Simulation summary

1. intermetallic SrGaBi in Pnma: r2SCAN+rVV10 Fermi-level density of states 0.079 per eV per atom
2. intermetallic PdPt5Ga2 in Pbam: r²SCAN Fermi-level density of states 0.79 per eV per atom
3. intermetallic ZrCoRhZn in F-43m: r²SCAN Fermi-level density of states 0.30 per eV per atom
4. Ba2Mg3AgGe4 in P-4m2: r²SCAN Fermi-level density of states 0.38 per eV per atom